First-principles data

Crystal	Method	Remark	Result
Ti3Pt5/gallium arsenide (100) interface	DFT-r2SCAN	-	energy per unit interface area 0.89 J m⁻²
Hf3Y on top of zirconia	DFT-r2SCAN	a learned potential made the glass	work function of the separated electrode 3.269 eV; work of separation with slabs frozen at the interface geometry 4.143 J m⁻²